Calculated properties

DFT (r2SCAN) run on low-density amorphous InGaZnO4 (5.53 g/cm³), O atom (bonded to 1 In and 3 Zn at 1.94 to 2.12 Å), undefected host, quenched structure no. 7 (remark: such values missed their lab check; a learned potential made the glass) finished: ¹⁷O C_Q = 3.31 MHz, η_Q = 0.17